Compound, Symmetry, Case, Method, Result
theta-Al2O3, -, "V_{Al}-H_{i} complex, charge -1, spin 1/2, on the Al site with 4 O at a mean 1.77 Å, about Cs symmetry, nucleus: Al with 4 O at 1.75 to 1.80 Å, 3.13 Å from the atom with the most spin, mean of 2 alike", PBEsol on HSE06 geometries, quadrupole coupling eQVzz/h of ²⁷Al 5.67 MHz; net spin on the atom (in its Voronoi cell) -0.001 electrons
AlN, -, "Ca_{Al}-Si_{Al} complex, charge +1, spin 1/2, about C1 symmetry, nucleus: Al with 4 N at 1.86 to 1.90 Å, 1.9 Å from the atom with the most spin, the higher in isotropic coupling's size of 2 such", HSE06, quadrupole coupling eQVzz/h of ²⁷Al 6.21 MHz; field-gradient asymmetry η 0.72; net spin on the atom (in its Voronoi cell) -0.005 electrons; net s spin on the atom (in its PAW sphere) -0.003 electrons; net p spin on the atom (in its PAW sphere) -0.006 electrons; net d spin on the atom (in its PAW sphere) 0.003 electrons
HfZrO4, Pc, "Al on Zr's site next to Ti on Hf's site, polar orthorhombic phase, Hf and Zr in alternate (001) planes, charge -2, spin 1/2, about C1 symmetry, nucleus: Al with 6 O at 1.91 to 2.12 Å, part of the defect, 4.11 Å from the atom with the most spin", PBEsol on HSE06 geometries, quadrupole coupling eQVzz/h of ²⁷Al -4.12 MHz; net spin on the atom (in its Voronoi cell) 0.000 electrons